Compound	Symmetry	System	Method	Result
Ca₂SrO₃(101̄0) slab	P3̄m1, No. 164	9.0 Å thick film	sX-LDA	ionization energy 3.6 eV
Ir₂Sb₂TeS	P2₁, No. 4	-	DFT-HSE06	formation energy -0.6 eV/atom